Simulation summary

Experimentally, SiC (6H, P63mc) has a density of 3210 kg/m³ (300 K). When monoclinic SiC (Cm) is calculated with DFT (PBE), the a is 10.97 Å, the b is 2.806 Å, the c lattice constant is 4.540 Å, the mass per unit volume is 3.136 g/cm³, the average nearest-neighbor distance is 1.752 Å and the lattice angle β of the conventional cell is 114.3 °.
We ran DFT (PBE) on trigonal WCs4TeO6 (P3) and found that its directional harmonic mean hole mass ⟨1/mh*⟩⁻¹ is 1.292 m_e.
We ran PET-OMat-S (machine-learned potential) on MgZnMo2O8 (P2) and found that its GH is 36.83 GPa, its Young's modulus (Voigt–Reuss–Hill average) is 100.7 GPa, its Poisson's ratio (Voigt–Reuss–Hill average) is 0.367, its longitudinal wave velocity of the polycrystalline aggregate is 5.911 km s⁻¹, its transverse elastic wave velocity in the polycrystal is 2.708 km s⁻¹ and its elastic Debye temperature θD is 405.1 K.
When MoSSe (P-6m2) (+1% uniaxial strain along [11-20]) is calculated with rev-vdW-DF2, the mean lateral strain ε_lat is -0.191 %.
When monoclinic Mo2W2S3Te5 (Pm) ((001) in-plane biaxial strain of -1.2%) is calculated with rev-vdW-DF2, the average volume per atom is 22.1 Å3/atom.
When Heusler InAg2Li (under uniaxial strain of -1% in the [111] direction) is calculated with RPBE, the electronic density of states near the Fermi level (within about 0.2 eV) is 0.278 states/eV per atom and the Fermi-surface average of vF is 12.41 10⁵ m/s.
When hexagonal Al2CO (P-6m2) (under an applied pressure of 9 GPa) is calculated with DFT (PBEsol) (remark: without LO-TO splitting), the highest optical phonon frequency at Γ is 795 cm^-1.
When tetragonal Cu3ZnO4 (I4mm) (constrained to the ZnSn3O4 lattice) is calculated with PBE+D3(BJ), the electronic density of states near the Fermi level (within about 0.2 eV) is 0.377 states/eV per atom.
When hexagonal ordered Na0.5Li0.5S (P6_3/mmc) ((0001) in-plane biaxial strain of -3%) is calculated with DFT (PBEsol), the (0001) out-of-plane strain is 1.599 %.
In experiments on unstrained Ti2MgO4 (spinel, Fd-3m), the density is 4.05 g/cm³ (pycnometry). When spinel Ti2MgO4 ((001) in-plane biaxial strain of -2.4%) is calculated with r2SCAN meta-GGA, the mass per unit volume is 4.121 g/cm³, the average nearest-neighbor distance is 1.963 Å, the shortest Ti nearest-neighbour distance is 2.033 Å, the distance from Ti to its farthest first-shell neighbor is 2.053 Å and the (001) out-of-plane strain is 2.773 %.
When ZrWS4 (P2/m) (at 1 GPa) is calculated with rev-vdW-DF2, the distance from Zr to its farthest first-shell neighbor is 2.542 Å and the volumetric strain is -2.245 %.
When Ge3C (R3m) (at 12 GPa) is calculated with DFT (PBE), the volumetric strain is -11.18 %.
We ran PET-OMat-S (machine-learned potential) on tetragonal Pt3Nb4P8 (P-4m2) and found that its enthalpy of formation is -0.47 eV atom⁻¹.
When monoclinic GeSiN2O (P2_1) ((100) in-plane biaxial strain of +3%) is calculated with DFT (PBE), the effective mass of electrons is 0.40 m_e.
We ran PBE+D3 on trigonal ZnSiN2 (P3m1) (remark: without LO-TO splitting) and found that its highest optical phonon frequency at Γ is 1000 cm^-1.
When an isolated sheet of VZrSe2Te2 is calculated with DFT (PBE) (remark: doubtful), the work function Φ is 4.97 eV.